First-principles data

V_O near the amorphous-Al2O3/SnO(001) interface (1.7 Å into the amorphous Al2O3 from interface 1, total charge +1, reaction: H in the O vacancy → the vacancy + H on a nearby anion) was studied in r²SCAN+rVV10 + transition-state theory with a kT/h prefactor (remark: one path at one site in one model; not checked against measurements), where its log10 of the zero-point-corrected forward rate per second (at 125 °C) equals -14.4 and its log10 of the zero-point-corrected forward rate per second (at 400 °C) equals -3.0.
oxygen vacancy near the Al2SiO5/GaN(0001) interface (1.1 Å into the amorphous Al2SiO5 from interface 2, the N face, (000-1), of GaN against Al2SiO5, total charge +1, reaction: H in the O vacancy → the vacancy + H on a nearby anion) was studied in HISS + transition-state theory with a kT/h prefactor (remark: one path at one site in one model; may include a change elsewhere in the stack; not checked against measurements), where its log10 of the zero-point-corrected forward rate per second (at 125 °C) equals -14.8, its log10 of the zero-point-corrected forward rate per second (at 400 °C) equals -3.3, its log10 of the zero-point-corrected reverse rate per second (at 125 °C) equals -10.8 and its log10 of the zero-point-corrected reverse rate per second (at 400 °C) equals -0.9.
Within r²SCAN + transition-state theory with a kT/h prefactor, a near-interface O vacancy in the Al-doped HfO2/SiO2/Si(001) gate stack (0.8 Å into the amorphous SiO2 from interface 2, the first interface of SiO2 with HfO2, total charge 0, reaction: Si-Si + H2O → Si-OH + H-Si) (remark: one path at one site in one model; an end point may not be fully relaxed; not checked against measurements) is found to have a log10 of the zero-point-corrected forward rate per second (at 125 °C) of -5.1, a log10 of the zero-point-corrected forward rate per second (at 400 °C) of 2.5, a log10 of the zero-point-corrected reverse rate per second (at 125 °C) of -22.5 and a log10 of the zero-point-corrected reverse rate per second (at 400 °C) of -7.8.
Within HSE06 + transition-state theory with a kT/h prefactor, a regular Si-O bond near the interface of SiO2-covered polar GaN faces (1.3 Å into the amorphous SiO2 from interface 1, the Ga face, (0001), of GaN against SiO2, total charge 0, reaction: among the atoms of Si-O + HCl, a step that breaks O-H and forms O-H) (remark: one path at one site in one model; a more direct path may be much lower; not checked against measurements) is found to have a log10 of the zero-point-corrected forward rate per second (at 125 °C) of 0.5, a log10 of the zero-point-corrected forward rate per second (at 400 °C) of 5.8, a log10 of the zero-point-corrected reverse rate per second (at 125 °C) of -2.2 and a log10 of the zero-point-corrected reverse rate per second (at 400 °C) of 4.2.